DFT results

rhombohedral Au₂NiSn in R3m by DFT (LDA) -> density of electronic states g(E) within roughly 0.2 eV on either side of the Fermi level 0.548 states/eV per atom, Fermi-surface average of vF 6.066 10⁵ m/s
Sc4O in Cmce by optPBE-vdW -> density of electronic states g(E) within roughly 0.2 eV on either side of the Fermi level 1.685 states/eV per atom
tetragonal Au₅Zn₄Sn in P4/mmm by hybrid DFT (HSE06) (remark: doubtful) -> density of electronic states g(E) within roughly 0.2 eV on either side of the Fermi level 0.233 states/eV per atom
Ba4Zn3Al in Pmm2, +2.25% shear strain between [100] and [001] by DFT (PBEsol) -> density of electronic states g(E) within roughly 0.2 eV on either side of the Fermi level 0.785 states/eV per atom, ΔE vs. the undeformed cell 0.373 meV/atom, σ_shear 0.160 GPa